Computed values

4H-silicon carbide, Si-site vanadium next to C-site Cl, 4H polytype, charge state -1, point group Cs
functional: RPBE at r²SCAN's lattice
⟨d(Cl–Si)⟩ over 2 Si neighbors of the defect Cl: 2.262 Å